DFT results

DFT-r2SCAN gives a dilute Ge dopant in In [I4/mmm, no. 139] (remark: it replaces In) an E_sol relative to the pure solute element of 0.68 eV, a ΔH_soln (at solute saturation) of 0.68 eV and a volume change of -5.7 Å³ per solute atom.
DFT-r2SCAN gives a dilute Ti dopant in niobium silicide Nb₃Si [I4̄, no. 82] (remark: it replaces Nb; with a chemical potential of 0.0 eV for the replaced atom) an E_sol relative to the pure solute element of -0.22 eV.
DFT-r2SCAN predicts that a dilute Si dopant in niobium aluminum carbide Nb₄AlC₃ [P6₃/mmc, no. 194] (remark: it replaces Al; with a chemical potential of -0.49 eV for the replaced atom) has an E_sol relative to the pure solute element of 0.04 eV.
DFT-r2SCAN predicts that a dilute Ag dopant in eta2-CuAl (remark: it replaces Al; with a chemical potential of -0.26 eV for the replaced atom) has an E_sol relative to the pure solute element of 0.31 eV.
DFT-r2SCAN gives a dilute Mn dopant in florenskyite (TiFeP) (remark: it replaces Fe; with a chemical potential of -0.33 eV for the replaced atom) an E_sol relative to the pure solute element of -0.58 eV.
DFT-r2SCAN predicts that a dilute Si dopant in L10 CoPt [P4/mmm, no. 123] (remark: it replaces Co; with a chemical potential of -0.1 eV for the replaced atom) has an E_sol relative to the pure solute element of -1.23 eV.
DFT-r2SCAN predicts that a dilute Rh dopant in chromium germanide Cr₃Ge [Pm3̄n, no. 223] (remark: it replaces Cr; with a chemical potential of 0.0 eV for the replaced atom) has an E_sol relative to the pure solute element of -0.51 eV.
DFT-r2SCAN gives a dilute Hf dopant in MAX-phase Cr₂AlC (remark: it replaces Cr; with a chemical potential of -0.06 eV for the replaced atom) an E_sol relative to the pure solute element of -0.28 eV.
DFT-r2SCAN gives a dilute Si dopant in kotulskite (PdTe) [P6₃/mmc, no. 194] (remark: it replaces Te; with a chemical potential of -0.25 eV for the replaced atom) an E_sol relative to the pure solute element of -0.32 eV.
DFT-r2SCAN gives a dilute P solute in ScMnGe [P-62m] (remark: it replaces Ge; with a chemical potential of -1.44 eV for the replaced atom) an E_sol relative to the pure solute element of -2.42 eV.
DFT-r2SCAN predicts that a dilute Cu dopant in Y₃Ag₂Al₇ intermetallic [R3̄m, no. 166] (remark: it replaces Ag; with a chemical potential of -0.32 eV for the replaced atom) has an E_sol relative to the pure solute element of -0.43 eV.
DFT-r2SCAN gives a dilute Cu dopant in ruthenium iridium oxide RuIr₃O₈ [Immm, no. 71] (remark: it replaces Ru; with a chemical potential of -1.47 eV for the replaced atom) an E_sol relative to the pure solute element of 0.31 eV.
r2SCAN+rVV10 predicts that dilute B_{Se} in 3R-NbSe₂ [R3m, no. 160] (remark: with a chemical potential of -0.71 eV for the replaced atom) has an E_sol relative to the pure solute element of 2.45 eV.
DFT-r2SCAN gives a dilute Sn dopant in LaIrIn₂ intermetallic [Cmcm, no. 63] (remark: it replaces In; with a chemical potential of -0.48 eV for the replaced atom) an E_sol relative to the pure solute element of -0.45 eV.
DFT-r2SCAN gives a dilute Co dopant in tetragonal Zr₂Cu (remark: it replaces Cu; with a chemical potential of -0.38 eV for the replaced atom) an E_sol relative to the pure solute element of -0.53 eV.
DFT-r2SCAN gives a dilute Mn dopant in SrMg₄Sn₂ intermetallic [P4₂/mnm, no. 136] (remark: it replaces Mg; with a chemical potential of 0.0 eV for the replaced atom) an E_sol relative to the pure solute element of 0.43 eV.
DFT-r2SCAN gives dilute B_{Si} in titanium cobalt silicide TiCoSi [Pnma, no. 62] (remark: with a chemical potential of -1.37 eV for the replaced atom) an E_sol relative to the pure solute element of -0.46 eV.
DFT-r2SCAN predicts that a dilute Pd solute in Sr2Cr3As2O2 [I4/mmm] (remark: it replaces Cr; with a chemical potential of -0.24 eV for the replaced atom) has an E_sol relative to the pure solute element of -0.48 eV.
DFT-r2SCAN gives a dilute P dopant in zirconium titanium nitride ZrTi₇N₈ [Fm3̄m, no. 225] (remark: it replaces N; with a chemical potential of -2.92 eV for the replaced atom) an E_sol relative to the pure solute element of 0.70 eV.
DFT-r2SCAN gives a dilute Cu dopant in TiBi₂ intermetallic [Fddd, no. 70] (remark: it replaces Ti; with a chemical potential of -0.48 eV for the replaced atom) an E_sol relative to the pure solute element of 1.10 eV.
DFT-r2SCAN predicts that a dilute P dopant in full-Heusler Co₂MnSi (remark: it replaces Si; with a chemical potential of -1.51 eV for the replaced atom) has an E_sol relative to the pure solute element of -1.11 eV.
DFT-r2SCAN gives dilute Sr_{Ru} in rutile RuO₂ (remark: with a chemical potential of -1.38 eV for the replaced atom) an E_sol relative to the pure solute element of -3.42 eV.
DFT-r2SCAN gives a dilute Sn solute in BaMo6S8 [R-3] (remark: it replaces Ba; with a chemical potential of -4.17 eV for the replaced atom) an E_sol relative to the pure solute element of 0.68 eV.
DFT-r2SCAN predicts that dilute Y_{W} in α-WC (remark: with a chemical potential of -0.35 eV for the replaced atom) has an E_sol relative to the pure solute element of 3.71 eV.
DFT-r2SCAN gives a dilute Pd dopant in cobalt tantalum sulfide Co₂Ta₉S₆ [P6̄2m, no. 189] (remark: it replaces S; with a chemical potential of -2.12 eV for the replaced atom) an E_sol relative to the pure solute element of 0.19 eV.
DFT-r2SCAN predicts that dilute Hf_{Ti} in titanium sulfide TiS [P6̄m2, no. 187] (remark: with a chemical potential of -1.56 eV for the replaced atom) has an E_sol relative to the pure solute element of -1.52 eV.
DFT-r2SCAN gives a dilute Ga dopant in yttrium nickel silicide YNi₂Si [Pnma, no. 62] (remark: it replaces Si; with a chemical potential of -1.57 eV for the replaced atom) an E_sol relative to the pure solute element of -0.96 eV.
DFT-r2SCAN gives a dilute Pd solute in α-Zr [P63/mmc] (remark: it replaces Zr) an E_sol relative to the pure solute element of -0.53 eV, a ΔH_soln (at solute saturation) of 0.94 eV, a volume change of -12.2 Å³ per solute atom and a vacancy–solute binding energy at the most strongly binding neighbor site of 0.17 eV.
DFT-r2SCAN gives dilute B_{Si} in zirconium silicide Zr₂Si [I4/mcm, no. 140] (remark: with a chemical potential of -2.48 eV for the replaced atom) an E_sol relative to the pure solute element of -0.66 eV.
DFT-r2SCAN gives a dilute V dopant in fcc Al (remark: it replaces Al) an E_sol relative to the pure solute element of -0.73 eV, a ΔH_soln (at solute saturation) of 0.62 eV, a volume change of -3.0 Å³ per solute atom and a μ_solute of 1.6 μB.
DFT-r2SCAN predicts that a dilute Se solute in CoGa3 [P42/mnm] (remark: it replaces Co; with a chemical potential of -0.75 eV for the replaced atom) has an E_sol relative to the pure solute element of 0.93 eV.
DFT-r2SCAN predicts that a dilute Bi dopant in rock-salt MnN [Fm3̄m, no. 225] (remark: it replaces Mn; with a chemical potential of -0.57 eV for the replaced atom) has an E_sol relative to the pure solute element of 5.34 eV.